Simulation summary

The (010) surface of Ag5Al (Cmmm) (12.1 Å film) was studied in HISS, where its computed band gap equals 0.00 eV.
a LaZrPd2(1 1 0) slab (P4/mmm) (7.1 Å film) was studied in hybrid DFT (HSE06), where its computed band gap equals 0.00 eV.
Mg2AlGaTe2Se3 (C2/m) was studied in r2SCAN+D3(BJ), where its computed band gap equals 0.00 eV.
Within DFT-LDA, SrCaTe4 (P4/nbm) (remark: doubtful: the gap is so narrow that the bands may be crossed or inverted) is found to have a computed band gap of 0.06 eV.